Calculated properties

* ordered Zr₀.₇₅Ti₀.₂₅O₂ [I-42m], biaxially strained by +1.6% in the (001) plane, cell otherwise fixed: hybrid DFT (HSE06) average nearest-neighbor distance ⟨dNN⟩ 1.991 Å, minimum first-shell distance around Ti 1.853 Å, longest center-to-vertex distance in the Ti coordination polyhedron 1.853 Å